First-principles data

formula, space group, case, method, remark, result
NpSi, Cmcm, "(001) surface, 10.2 Å film", DFT (PBEsol), -, electronic density of states near the Fermi level (within about 0.2 eV) 2.214 states/eV per atom
orthorhombic LaPd2Hg2, "Fmmm, no. 69", -, r2SCAN+SOC, -, computed electronic band gap 0.00 eV
TiTaCo2Ni4, Pmm2, -, DFT (PBEsol), -, average volume per atom 11.6 Å^3/atom
hexagonal GeS, "P63mc, no. 186", "2D slab, 1 ML", rev-vdW-DF2, -, cleaving energy 0.33 J/m²
tetragonal CuAuSn, "I4/mmm, no. 139", -, hybrid DFT (HSE06), -, electronic density of states near the Fermi level (within about 0.2 eV) 0.251 states/eV per atom
tetragonal AgCuHgSnS4, "I-4, no. 82", "indium replacing tin (InSn), substitution level 1/4", hybrid DFT (HSE06), -, computed largest spacing between adjacent energy levels near the Fermi level 0.784 eV; computed ε(lowest unoccupied) − ε(highest occupied) 0.000 eV
Y4SnN2S, P-6m2, -, DFT (r2SCAN), -, unit-cell edge length a 3.581 Å; unit-cell edge length c 13.94 Å
trigonal YSc3C2S2, "P3m1, no. 156", -, PET-OMAD-S (machine-learned potential), -, formation enthalpy -1.37 eV atom⁻¹
Y5ScN6, C2/m, -, PET-MAD-S 1.6 (machine-learned potential), -, average volume per atom 14.2 Å^3/atom
cubic RhNiAl2, "Fm-3m, no. 225", -, PET-OMat-S (machine-learned potential), -, average volume per atom 12.9 Å^3/atom
tetragonal Cd4Sn3GeAs8, "I-4m2, no. 119", -, WC, doubtful: it includes the strain energy of another functional's geometry, alloy formation enthalpy from the P-4m2 parent compounds CdGeAs2 and CdSnAs2 4.238 meV/atom
4H-SiC, -, "nickel replacing silicon (NiSi) (site 1 of 2), x_Ni = 25%", PBEsol+DMFT, -, maximum long-time d-shell magnetic moment in the paramagnetic phase 0.100 μB; maximum instantaneous local moment of a d shell 1.166 μB
monoclinic In5Al3P3As5, "Pm, no. 6", -, hybrid DFT (HSE06), -, computed largest spacing between adjacent energy levels near the Fermi level 1.530 eV; computed ε(lowest unoccupied) − ε(highest occupied) 1.530 eV
(11-20)-oriented rhombohedral Y3C surface, "R-3m, no. 166", 3.5 Å thick, optB88-vdW, -, electronic density of states near the Fermi level (within about 0.2 eV) 1.188 states/eV per atom
ZrFeCo4, F-43m, -, DFT (r2SCAN), -, average volume per atom 12.7 Å^3/atom
BSe, R3m, "sheet, 1 layer", rVV10, -, directionally averaged hole effective mass (harmonic mean) 0.217 m_0
NiCu3, P4/mmm, "neutral O interstitial, 32-atom cell, Ni-rich", BEEF-vdW, doubtful: it includes the strain energy of another functional's geometry, formation energy 1.20 eV
layered LiRhO2, -, "neutral rhodium-on-lithium antisite defect (RhLi), 28-atom cell, chemical potentials of the pure elements", DFT (PBEsol), -, formation energy 6.21 eV
Zr2VFe3, R-3m, -, PBEsol+DMFT, -, maximum long-time d-shell magnetic moment in the paramagnetic phase 0.762 μB; maximum instantaneous local moment of a d shell 1.978 μB
(110)-oriented tetragonal HfTi3Cu2 surface, "P4mm, no. 99", 6.3 Å thick, HISS, -, electronic density of states near the Fermi level (within about 0.2 eV) 0.904 states/eV per atom
FePd2Cu, -, "(100) surface slab, approximately 8 Å in thickness, {110}-oriented with respect to the parent tetragonal axes", DFT (PBEsol), -, unit-cell edge length a 3.879 Å; cell length b 7.002 Å; average distance from each atom to its closest neighbor 2.563 Å; thickness d from the bottommost to the topmost atom 5.820 Å
MnNiN2, I-42d, "(110) surface, 4.5 Å film", DFT (PBEsol), -, electronic density of states near the Fermi level (within about 0.2 eV) 0.614 states/eV per atom
Ta5Fe, P4/mmm, "(110) surface, 6.7 Å film", HISS, -, magnetic moment 0.13 μ_B/atom
CoAuSn2, P-3m1, "Cu substituting for Au, 16.7% Cu", DFT (r2SCAN), -, "unit-cell edge length a 4.081 Å; unit-cell edge length c 5.276 Å; ⟨dNN⟩ (dopant site, 8-fold coordination) 2.713 Å; relative change in mean atomic volume -1.242 %"